Simulation summary

* W5Si3 (I4/mcm, #140), randomly located tungsten vacancy defects (V_W), 6.2 defects per 100 lattice sites, i.e. 10% of the W sublattice: PBEsol crystal density 13.7 g/cm³, volumetric strain with respect to the ideal crystal with an equal number of sites (error bar of at least 0.5 percentage points) -2.0 %
* diamond cubic Si (Fd-3m), Be on Si's site, charge -1, spin 1/2, about C3v symmetry, nucleus: Si with 4 Si at 2.36 to 2.37 Å, 3.93 Å from the atom with the most spin, mean of 3 alike: DD-PBE0 on HSE06 geometries (remark: probably depends on the cell's size) spin density integrated over the atom's Voronoi cell 0.024 electrons
* an isolated pair of neutral Ne and Sn atoms, lowest electronic state found, classical scattering by the repulsive part of the potential, by centre-of-mass energy: scalar-relativistic LDA (remark: not checked against measurements) transport cross section at 100 eV 3.42 Å², transport cross section at 300 eV 2.05 Å², transport cross section at 1000 eV 0.999 Å², transport cross section at 3000 eV 0.470 Å²
* amorphous oxide with a metal composition of In:Ga:Zn = 1:4:1, In atom (neighbours O at 2.03, 2.16 and 2.25 Å; nearest metal Ga at 2.83 Å; 2.94 Å from the defect) with the most spin in its sphere at an O vacancy holding one H (charge 0; as H on metal; the missing O was bonded to 3 Ga; nearest metals Ga at 1.8 Å, Ga at 2.0 Å, Ga at 2.3 Å, In at 2.9 Å and Zn at 3.1 Å): LAK on r2SCAN geometries (remark: a learned potential made the glass; the structure isn't a minimum in HSE06; this form is never the stable one in HSE06) s-projected atomic spin population (PAW sphere) 0.166 electrons, spin-up minus spin-down p occupancy of the atom's PAW sphere 0.087 electrons, d component of the site-projected spin magnetisation (PAW sphere) 0.000 electrons
* TiPtSi (Pnma, #62), r²SCAN geometry, b < a < c setting: PBEsol areal ballistic conductance for transport normal to the (001) plane 0.0934 ×10¹⁵ S/m², areal ballistic conductance for transport normal to the (100) plane 0.0754 ×10¹⁵ S/m², areal ballistic conductance for transport normal to the (010) plane 0.102 ×10¹⁵ S/m², areal ballistic conductance for transport normal to the (110) plane 0.0978 ×10¹⁵ S/m², areal ballistic conductance for transport normal to the (101) plane 0.0818 ×10¹⁵ S/m², areal ballistic conductance for transport normal to the (011) plane 0.101 ×10¹⁵ S/m²
* 1L-MoSe2 on 1L-WSe2 (antiparallel, AbA BaB), stacking written from the bottom layer up, anion sites capitalized, lattice mismatch fully accommodated by strain, field-effect doping with two symmetric gates, 300 K electronic temperature, no relaxation upon doping: rev-vdW-DF2 with spin-orbit coupling (remark: not checked against measurements; rough if the carriers fill a light pocket) EF relative to the VBM (ps = 3×10¹³ cm⁻²) -96 meV, EF relative to the VBM (ps = 1×10¹³ cm⁻²) -48 meV, EF relative to the VBM (ps = 0.3×10¹³ cm⁻²) 0 meV, electron chemical potential referenced to the conduction band minimum (CBM) at n2D = 0.3×10¹³ cm⁻² -55 meV, electron chemical potential referenced to the conduction band minimum (CBM) at n2D = 1×10¹³ cm⁻² -20 meV, electron chemical potential referenced to the conduction band minimum (CBM) at n2D = 3×10¹³ cm⁻² 19 meV
* C_S–V_S complex with both defects in the same S plane of free-standing monolayer 2H-MoS2: r2SCAN+rVV10 (remark: not checked against measurements) formation energy when neutral (from graphite and α-S) 6.89 eV
* 4H-SiC, As incorporated on the Si sublattice complexed with N incorporated on the C sublattice, 4H polytype, charge +1, spin 1/2, on the hexagonal site of C and the quasi-cubic site of Si, about Cs symmetry, nucleus: As with 3 C at 1.92 Å, part of the defect and with the most spin: r2SCAN on HSE06 geometries quadrupole coupling constant e²qQ/h of ⁷⁵As -33.4 MHz, spin density integrated over the atom's Voronoi cell 0.382 electrons
* interstitial H in amorphous In-Ga-Zn oxide (In:Ga:Zn = 1:1:2), charge -1, as a hydroxyl whose O is bonded to Zn at 2.08 Å, Zn at 2.10 Å, In at 2.35 Å, with the next O 2.4 Å from H: r2SCAN (remark: a learned potential made the glass; this method's wavenumbers just missed their lab check) harmonic O-H stretching frequency 3667 cm-1, O–H distance 0.969 Å, QTAIM charge of H 0.55 e
* fcc Co, W at a substitutional site: PBEsol local magnetic moment on the solute atom -0.4 μ_B, change in total magnetic moment due to the defect -6.5 μ_B
* methylated amorphous SiO2 with 2.8 Si-CH3/nm² and 1.4 OH/nm² (model of SiOCH), reaction O-[C3H9Si]* + Ta(NMe2)5 → O-Ta(NMe2)4* + [C3H9Si]NMe2 (Ta(NMe2)5 = pentakis(dimethylamido)tantalum) at a full inhibitor layer of (dimethylamino)trimethylsilane (bound by SiMe3(NMe2) + H* → SiC3H9* + C2H7N; 0.7 per nm²), 1.45 nm² surface unit cell: optB88-vdW//r2SCAN+rVV10 (remark: not checked against measurements; one patch of a glass that a learned potential made; the separated products may be too high; the slab may have a lower form) overall reaction energy, separated reactants to separated products -0.57 eV
* O-vacancy defect in a-In-Ga-Zn-O of metal composition In:Ga:Zn = 1:1:4 (atomic), sample #4, 156 atoms: DD-PBE0 (remark: a learned potential made the glass; not checked against measurements) long-range diffusion barrier relative to the most stable site, q = +2 1.66 eV